DFT results

monoclinic LaAlTe2 in Pm, #6 by r2SCAN+rVV10 and r2SCAN (remark: signs depend on the cell's orientation) -> piezoelectric modulus d31 -2.9 pC/N, piezoelectric modulus d32 -2.7 pC/N, piezoelectric modulus d33 6.3 pC/N, piezoelectric modulus d35 -1.8 pC/N
LBO (LiB3O5) in Pna21 by DFT-r2SCAN -> rms displacement u_rms of Li along [100] at T = 298 K 0.130 angstrom, √⟨u_b²⟩ of Li at 298 K 0.100 angstrom, 298 K rms displacement ⟨u_c²⟩^(1/2) of lithium atoms 0.139 angstrom, rms displacement u_rms of B along [100] at T = 298 K 0.080 angstrom, √⟨u_b²⟩ of B at 298 K 0.073 angstrom, 298 K rms displacement ⟨u_c²⟩^(1/2) of boron atoms 0.080 angstrom
monoclinic Co(SCN)2 in C2/m, #12 by r2SCAN+rVV10 and PBEsol+U -> frequency ω of the strongest infrared-active mode 2185 1/cm, absolute infrared intensity of the most intense band 1082 km/mol, sum of IR intensities 1622 km/mol, highest infrared-active longitudinal optical mode frequency 2198 1/cm
tetragonal NbRh in P4/mmm, #123, Nb 3d core level, reference: niobium, in space group 229 by DFT-r2SCAN -> EB referred to the Fermi level 203.02 eV, core-level binding energy shift 0.72 eV, core-level shift in the initial-state approximation 0.78 eV, relaxation contribution to the binding energy shift -0.06 eV